Calculated properties

| Compound | Space group | System | lab value | Method | Remark | Result |
|---|---|---|---|---|---|---|
| Pb5HgS6 | C2/m | biaxially strained by -0.8% in the (001) plane | - | r2SCAN | - | computed direct gap Eg,dir 1.171 eV |
| Cu2HgGeSe3Te | Cm | +2.4% uniaxial strain along [010] | - | HSE06 | doubtful | computed direct gap Eg,dir 0.340 eV |
| HfPtO4 | Cmmm | - | - | DD-RSH-CAM | - | computed direct gap Eg,dir 2.942 eV |
| HgCdZnSe3 | Imm2 | - | - | M06-SX | - | computed direct gap Eg,dir 1.211 eV |
| KAuCdS2 | P2/c | +1% uniaxial strain along [100], other dimensions held | - | r²SCANh | - | computed direct gap Eg,dir 3.367 eV |
| β-gallium sesquiselenide | Cc | +2% axial strain in the [001] direction | unstrained Ga2Se3 (β, Cc): band gap 1.98 eV (300 K, electrical) | TASK | - | computed direct gap Eg,dir 2.332 eV |
| CdZrSi2O7 | C2 | -3% axial strain in the [100] direction | - | HSE06 | - | computed direct gap Eg,dir 5.678 eV; harmonic mean of the directional hole effective masses 2.563 m_0; strain energy per atom 6.963 meV atom⁻¹; uniaxial stress (+ tensile, − compressive) -5.839 GPa |
| PtSCl2 | P-1 | - | - | LDA | - | computed direct gap Eg,dir 1.738 eV |
| krypton (Kr) | Fm-3m | - | Kr (solid, Fm-3m): band gap 11.7 eV (20 K, optical absorption) | LDA | - | computed direct gap Eg,dir 6.837 eV |
| C5H10N2Te2 | C2/c | - | - | MN15-L | - | computed direct gap Eg,dir 1.508 eV |
| Ba2SrZr2TiO9 | P-3m1 | - | - | SCAN | - | computed direct gap Eg,dir 3.309 eV |
| Ba3SrTaNbO9 | P3m1 | +3% biaxial strain in the (0001) plane | - | evGW@r²SCAN | - | computed direct gap Eg,dir 5.317 eV |
| FeGaAl | I4mm | at 8 GPa | - | PBE0 | - | computed direct gap Eg,dir 2.181 eV |
| LuBiSi2O7 | C2 | - | - | HSE06 | - | computed direct gap Eg,dir 5.008 eV |
| GaAl4N2P3 | R3m | -1.6% biaxial strain in the (10-10) plane | - | r2SCAN | doubtful: the gap is so narrow that the bands may be crossed or inverted | computed direct gap Eg,dir 0.015 eV |
| rock-salt ZnO | Fm-3m | - | ZnO (P63mc): band gap 3.3 eV (298 K) | HSEsol | - | computed direct gap Eg,dir 3.876 eV |